Calculated properties

1. Cu<sub>4</sub>InSb (F-43m, cubic), Pb<sub>Sb</sub> center, 1 out of 4: BLYP (remark: doubtful: it includes the strain energy of another functional's geometry) substitution energy -0.2 eV
2. BaI2O6 (C2/c), Cs substituting for Ba, 1 in 4: PBEsol substitution energy 5.3 eV
3. LiB6C (Amm2), Mg substituting for Li, 1 in 8: r2SCAN+D3(BJ)-ATM substitution energy 1.7 eV
4. CaAuAs (P31m, trigonal), Ge<sub>As</sub> center (next to 3 Au and 6 Ca), 1 out of 9: PBEsol substitution energy 0.7 eV
5. Hf2TaPt9 (P4/mmm), Ti substituting for Hf, 1 in 4: r2SCAN substitution energy 0.7 eV
6. LaW2Si2C (P4/mmm), Al substituting for Si, 1 in 8: PBEsol substitution energy 0.7 eV
7. In<sub>3</sub>P<sub>2</sub>As (P-4m2, tetragonal), Ga<sub>In</sub> center (site 2 of 3), 1 out of 24: HSE06 (remark: doubtful: it includes the strain energy of another functional's geometry) substitution energy -0.2 eV
8. D03 Cu<sub>3</sub>Al, Zr<sub>Cu</sub> center (next to 8 Cu), 1 out of 24: r2SCAN (remark: doubtful) substitution energy 1.1 eV
9. Cd<sub>3</sub>SnSe<sub>4</sub> (I-42m, tetragonal), Tl<sub>Sn</sub> center, 1 out of 4: r2SCAN+D3(BJ) substitution energy -0.1 eV
10. TiW2AlC2 (P63/mmc), Ga substituting for Al, 1 in 8: PET-OMat-S (machine-learned potential) substitution energy 0.3 eV
11. SrRh<sub>6</sub>As<sub>4</sub> (P-6m2, hexagonal), Si<sub>As</sub> center (9-fold site), 1 out of 12: SevenNet-0 (machine-learned potential) substitution energy -1.0 eV
12. MgSnPAs (I212121), Ga substituting for Sn, 1 in 8: LDA (remark: doubtful: it includes the strain energy of another functional's geometry) substitution energy 0.4 eV
13. antiperovskite Ni<sub>3</sub>ZnC, Si<sub>C</sub> center, 1 out of 8: r2SCAN substitution energy 0.6 eV
14. BiSb<sub>2</sub>Te<sub>3</sub> (P-3m1, trigonal), N<sub>Te</sub> center (next to 3 Sb), 1 out of 18: HSE06+D3(BJ) (remark: doubtful: it includes the strain energy of another functional's geometry) substitution energy 2.5 eV
15. TaPd6Bi (P4/mmm), Cd substituting for Pd (next to 8 Pd and 4 Ta), 1 in 24: r2SCAN+SOC (remark: doubtful: it includes the strain energy of another functional's geometry) substitution energy 1.1 eV
16. LiNbO3-type ZnGeO<sub>3</sub>, As<sub>Ge</sub> center, 1 out of 8: MACE-MPA-0+D3(BJ) (machine-learned potential) substitution energy 1.8 eV
17. Hf<sub>3</sub>ZrC<sub>3</sub>N (Cm, monoclinic), S<sub>N</sub> center (next to 3 Hf and 3 Zr), 1 out of 6: PBEsol (remark: doubtful: it relaxed to a cell whose proportions differ from the given one's by over 8%) substitution energy 1.6 eV
18. LaVNiP<sub>2</sub> (I-4m2, tetragonal), Sr<sub>La</sub> center, 1 out of 5: PET-OMat-S (machine-learned potential) substitution energy 0.7 eV
19. Ga<sub>7</sub>P<sub>6</sub>As (Cm, monoclinic), S<sub>P</sub> center (site 4 of 6), 1 out of 12: OFR2 (remark: doubtful: it includes the strain energy of another functional's geometry) substitution energy 0.7 eV
20. W<sub>3</sub>Mo<sub>5</sub> (P4mm, tetragonal), Nb<sub>Mo</sub> center (site 2 of 4), 1 out of 20: SevenNet-0 (machine-learned potential) substitution energy -0.5 eV
21. Ru, Lu<sub>Ru</sub> center, 1 out of 36: MACE-MPA-0 (machine-learned potential) substitution energy 0.8 eV
22. ZnO2 (Pa-3), Mg substituting for Zn, 1 in 16: r2SCAN+rVV10 substitution energy -3.0 eV
23. VZn<sub>3</sub>Ga<sub>3</sub> (R-3m, rhombohedral), Al<sub>Zn</sub> center, 1 out of 12: SevenNet-0 (machine-learned potential) substitution energy -0.1 eV
24. B8 MgTe, As<sub>Te</sub> center, 1 out of 24: TM (remark: doubtful: it includes the strain energy of another functional's geometry) substitution energy 1.6 eV